Computed values

rev-vdW-DF2 predicts that the band of the C-C stretch of CH bonded to two C and Hf (mixed with the bend of CH bonded to two C and Hf; C-C stretch of CH3 bonded to C; the 3rd highest in wavenumber of 3 such; 2 modes per cell) at the reacting site after the step O-H* + Hf(MeCp)2Me(OMe) → O-Hf(MeCp)2Me* + MeOH on hydroxylated α-cristobalite SiO2(101) (single silanols, 4.9 OH/nm²) (cell area 1.6 nm²) (remark: the product may have lower forms) has a d_avg of the bonds involved in the stretching mode of 1.420 angstrom.